Task: estimate the ωB97M-V//r2SCAN+rVV10 result for (tert-butylimido)tris(dimethylamido)tantalum adsorbed on OH-terminated amorphous SiO2 (4.1 OH nm⁻²) (surface cell area 1.45 nm²) (remark: not checked against measurements; one patch of a glass that a learned potential made; the slab has a lower form).
Answer: adsorption energy for molecular (undissociated) adsorption, negative if favourable -1.38 eV